crystal, space group, case, theory, Curie-Weiss temperature from linear response [K], magnon band width W_mag (linear-response method) [meV], linear-response spin-wave stiffness constant [meV Å²]
TiFeCo2, Fm-3m, transition: Curie, PBE linear response, 1187, 780, 506